Computed values

r²SCAN gives FePd2Se2 in No. 72 a mean atomic volume of 16.7 A^3/atom.